Simulation summary

| crystal | symmetry | theory | remark | net magnetic moment [μB/atom] |
|---|---|---|---|---|
| Pt5In3 | #65 | r2SCAN meta-GGA | - | 0.00 |
| Sr17O16(O2) | P-6m2 | r2SCAN meta-GGA | - | 0.00 |
| Ti3C2As | #164 | r2SCAN meta-GGA | - | 0.00 |
| Nb4Mo10P7S14 | P321 | r2SCAN+rVV10 | - | 0.00 |
| TlZnBO3 | #2 | r2SCAN meta-GGA | - | 0.00 |
| Y6N7 | #123 | r2SCAN meta-GGA | the magnetic order is undecided | 0.07 |
| Bi16Ti14RuWO56 | #5 | r2SCAN meta-GGA | - | 0.00 |
| double perovskite Sr2AlSbO6 | - | r2SCAN+rVV10 | - | 0.00 |
| K2LiLuH6 | #225 | r2SCAN meta-GGA | - | 0.00 |
| ordered Hf0.5Ti0.5WC2 | #186 | r2SCAN meta-GGA | - | 0.00 |
| sodium triniobate (NaNb3O8) | #59 | HSE06 hybrid DFT | - | 0.00 |
| In2Se5 | P212121 | r2SCAN+D4 | - | 0.00 |
| MoTe5O18 | #147 | r2SCAN+rVV10 | - | 0.00 |
| Li5Ho6CuO12 | P21/m | r2SCAN meta-GGA | 4f moments left out | 0.00 |
| CuTcO4 | #88 | r2SCAN+U | - | 0.00 |
| MgTi3O6 | #148 | r2SCAN+U | - | 0.00 |
| Ba4CeMn3(PO4)8 | C2/m | r2SCAN+U | the magnetic order is undecided | 0.06 |
| KAgSe | P63/mmc | r2SCAN+rVV10 | - | 0.00 |
| HoNi4In | #186 | r2SCAN meta-GGA | 4f moments left out | 0.00 |
| pyrite-type copper diselenide | - | r2SCAN meta-GGA | - | 0.00 |
| Sc4O4N | R-3m | DFT (PBEsol) | - | 0.00 |
| Ca4UON4 | #87 | r2SCAN meta-GGA | - | 0.00 |
| TaW3 | #12 | r2SCAN meta-GGA | - | 0.00 |
| W(NH3)O3 | P1 | r2SCAN+rVV10 | - | 0.00 |